Calculated properties

Q: What does DFT (PBEsol) give for BaSrFe2Co2P4 (space group C222) (1 + 1 superlattice)?
A: The θ<sub>D</sub> from the mean sound velocity is 437.5 K.

Task: estimate the hybrid DFT (HSE06) result for Y<sub>2</sub>Hf<sub>4</sub>C<sub>3</sub>N<sub>3</sub> (space group P2/m, no. 10) ((1+1) SL).
Answer: density of states within about 0.4 eV of the Fermi energy 0.121 states/eV per atom